Calculated properties

crystal & case & functional & d$_{mean}$(Zr) inside a domain [angstrom] & average bond length of Zr at the domain wall [angstrom] & mean bond length about Zr atoms at the energy maximum along the wall-migration path [angstrom] \\
\hline
180° domain wall on (100) in polar orthorhombic (Pca21) ZrO$_2$ & with the tetragonal pattern reversed and the polar layers in register, strained across the polar axis by +1.5% along a and 0% along b & r²SCAN+rVV10 & 2.168 & 2.179 & 2.169 \\